Computed values

PdSnSb in F-43m, in the NiSnSb lattice | PBEsol | DOS near EF (about ±0.2 eV): 0.556 states/eV per atom | average Fermi velocity: 7.379 10⁵ m/s
Ta8MnMo in P-1, at 10 GPa | r²SCAN+SOC | mean atomic volume: 16.3 Å^3/atom
CdGaAlSeS2Te in P1 | vdW-DF3-opt2 | E_form: -0.72 eV/atom
PdPt2TeS5 in Cm | rVV10 | E_form: -0.38 eV/atom
AuBiS2 in R-3m, +1.5% (0001) biaxial strain | PET-OMat-S (machine-learned potential) | strain energy Es: 1.758 meV/atom | average in-plane stress (σxx + σyy)/2 (tensile > 0): 0.634 GPa
BeZn2STeSe in C2 | PET-MAD-S 1.6 (machine-learned potential) | E_form: -0.79 eV/atom
MnPt4 in I4/m | mBEEF (remark: not the ground state) | E_form: -0.34 eV/atom
NbWIrCu in Pmm2 | PBEsol (remark: without LO-TO splitting) | maximum zone-center phonon frequency (no LO-TO splitting): 240 1/cm
NiAu2CuSn2 in Immm, +1.5% uniaxial strain along [001] | WC | DOS near EF (about ±0.2 eV): 0.432 states/eV per atom
RbZnInBr6 in P312 | PET-OMAD-S (machine-learned potential) | compression modulus: 16 GPa
NiSnTe2 in R-3m | PBEsol | bulk resistivity at room temperature: 16.1 μΩ-cm
Ga3AsSb2 in P-3m1 | HSE06 | calculated electronic band gap: 0.00 eV
NaRbTe in F-43m | WC | single-crystal elastic constant C11: 25.64 GPa | single-crystal elastic constant C12: 9.55 GPa | single-crystal elastic constant C44: -0.65 GPa
Heusler MnPd2In, +1.5% (001) biaxial strain, out-of-plane dimension fixed | r2SCAN (remark: without LO-TO splitting) | maximum zone-center phonon frequency (no LO-TO splitting): 172 1/cm
Sc2HfInC in P4/mmm | vdW-DF-cx | single-crystal elastic constant C33: 306.1 GPa | single-crystal elastic constant C44: 87.81 GPa | Poisson's ratio (Voigt–Reuss–Hill average): 0.188 | isotropic aggregate VP: 5.872 km/s | transverse acoustic velocity vT in polycrystalline form: 3.641 km/s | elastic Debye temperature θD: 454.3 K
WMo3Te8 in Imm2 | optB88-vdW | mh* (harmonic average over directions): 1.387 mₑ
Mo2GaC in P-6m2 | HSE06 (remark: doubtful: it includes the strain energy of another functional's geometry) | energy relative to the R3m phase: 77.54 meV/atom
V4Ta in R-3m | r2SCAN | DOS near EF (about ±0.2 eV): 1.593 states/eV per atom | directionally averaged bare plasma frequency: 6.068 eV | in-plane Drude plasma frequency: 6.067 eV | bulk resistivity × MFP, directional mean: 5.155 10⁻¹⁶ Ω m² | in-plane ρλ product: 5.150 10⁻¹⁶ Ω m² | ρλ figure of merit for c-axis transport: 5.164 10⁻¹⁶ Ω m²
PtCdAgZn in P4mm | HSE06 (remark: doubtful: it relaxed to a cell whose proportions differ from the given one's by over 8%) | lowest q = 0 optical phonon frequency ν_opt (minus sign if imaginary): 68.97 1/cm
WS3 in P4/ncc | HSE06 (remark: doubtful: it relaxed to a cell whose proportions differ from the given one's by over 8%) | highest zone-center phonon frequency of the computed cell: 568.4 1/cm
TiTaHfRu3 in P3m1 | PET-MAD-S 1.6 (machine-learned potential) | mean atomic volume: 15.9 Å^3/atom
Rh3Ga in P63/mmc | HSE06 | calculated electronic band gap: 0.00 eV
MgCdHgTe3 in Imm2 | PET-MAD-S 1.6 (machine-learned potential) | compression modulus: 37 GPa
Sr2CN2F2 in P-3m1, +1% strain applied along the [1-100] axis | optPBE-vdW (remark: without LO-TO splitting) | maximum zone-center phonon frequency (no LO-TO splitting): 2070 1/cm